First-principles data

Formula; Space group; Functional; Remark; Theoretical energy gap [eV]
V4Fe5Ge; P4/mmm, #123; TPSS; doubtful; 0.00
Bi2SbGaS6; R3m, #160; HSE06+D3(BJ); -; 1.14